- rhombohedral CsRbSrSe₂O₈ (R3m, rhombohedral): PBEsol formation energy -1.61 eV per atom
- tetragonal BaScAu (P4/nmm, tetragonal): MACE-MPA-0 (machine-learned potential) formation energy -0.51 eV per atom
- monoclinic ZrPtSSe₃ (Pm, monoclinic): LDA (remark: doubtful: it includes the strain energy of another functional's geometry) formation energy -0.87 eV per atom
- tetragonal ErAu₄ (I4/m, tetragonal): r2SCAN formation energy -0.69 eV per atom